PBEsol gives As1 Ba1 Co1 O6 (P312) (in the BaRhAsO6 lattice) a lowest optical phonon frequency at Γ (imaginary shown as negative) of 81.91 cm-1.

rVV10 predicts that Be1 S1 (P-3m1) has a V/N of 15.9 Å3/atom.